DFT results

Within r²SCAN, InScN2 in P3m1 is found to have an energy relative to the P-3m1 order with 50% unlike pairs of 3.054 meV/atom.